First-principles data

formula	case	theory	remark	decades of uptake selectivity, TiSi2(001) over SiO2, at 150 °C	decades of uptake selectivity, TiSi2(001) over SiO2, at 250 °C	decades of uptake selectivity, TiSi2(001) over SiO2, at 350 °C
bare C54-TiSi2(001) versus amorphous SiO2 with 4.1 OH per nm²	initial uptake of Mo(CO)6 with no inhibitor, precursor at 10 Pa	transition-state theory on optB88-vdW//r2SCAN+rVV10 (no better than guessing on published processes)	r2SCAN+rVV10 missed its lab check on sticking probabilities; first steps on ideal surfaces, not a film's selectivity; one patch of a glass that a learned potential made; the slab has a lower form; this approach missed its lab check on selectivity; uptake on TiSi2(001) may be too high	7.1	6.6	6.2